First-principles data

formula & space group & system & theory & remark & result \\
\hline
monoclinic hafnium oxide & - & pair made of a C-on-O substitution and a F-on-O substitution, lowest formation energy configuration for each q & DD-r²SCAN & the pair may not be bound; the supercell may bias an open shell's anisotropy; not checked against measurements & slope of the formation energy with tensile biaxial strain in the (001) plane (charge +4, Fermi level at the valence band top) -59 meV/%; slope of the formation energy with tensile strain under uniaxial stress along [100] (charge +4, Fermi level at the valence band top) 95 meV/% \\
monoclinic InGaZnO$_{4}$ (IGZO) & P2/m & zinc divacancy, ordered cations, ground-state configuration in each charge state & DD-r²SCAN & the pair may not be bound; the supercell may bias an open shell's anisotropy; not checked against measurements & slope of the formation energy with tensile biaxial strain in the (001) plane (charge -3, Fermi level at the valence band top) -210 meV/%; slope of the formation energy with tensile strain under uniaxial stress along [100] (charge -3, Fermi level at the valence band top) -45 meV/% \\